## RbAuBr$_4$ [P2$_1$/c, #14]
r²SCAN results
bulk modulus B$_0$: 11 GPa